crystal  symmetry  case  method  remark  axial ⁹¹Zr hyperfine coupling b (A∥ = a + 2b) [MHz]
monoclinic ZrO2  P21/c  Sc on Zr's site next to a vacancy of O, charge 0, spin 1/2, on the O site with 3 Zr at a mean 2.09 Å, about C1 symmetry, nucleus: Zr with 6 O at 2.04 to 2.26 Å, 3.45 Å from the atom with the most spin  PBEsol on HSE06 geometries  hardly checked against measurements for such a metal; the orbital term is left out, and may be large; the isotropic part lacks core polarization  -11.4
HfO4Zr  No. 7  vacancy-tantalum pair (VO–TaHf), polar orthorhombic phase, Hf and Zr in alternate (001) planes, charge -2, spin 1/2, on the O site with 1 Hf and 2 Zr at a mean 2.11 Å, about C1 symmetry, nucleus: Zr with 6 O at 2.16 to 2.46 Å and 1 Ta at 2.83 Å, 2.83 Å from the atom with the most spin  r2SCAN on HSE06 geometries  hardly checked against measurements for such a metal; the isotropic part lacks core polarization; in a test radical the isotropic part was over 25% off the all-electron value  4.09